r²SCAN on HSE06 geometries run on 4H-silicon carbide, pair made of As incorporated on the Si sublattice and an O interstitial, 4H polytype, charge 0, spin 1/2, on the quasi-cubic site of Si, about C1 symmetry, nucleus: C with 4 Si at 1.89 Å, 3.51 Å from the atom with the most spin (remark: this charge is never the stable one; probably depends on the cell's size; in a test radical the isotropic part was over 25% off the all-electron value) finished: isotropic ¹³C hyperfine coupling constant = 31.9 MHz, axial component b of the carbon-13 hyperfine tensor (A∥ = a + 2b) = -0.06 MHz